First-principles data

[r²SCAN+rVV10] clean α-quartz SiO2(0001) terminated with Si–O–Si bridges, reaction NH3 → NH2* + H* (dissociative adsorption), 1.44 nm² surface cell: zero-point correction to the adsorption energy before reaction = 0.12 eV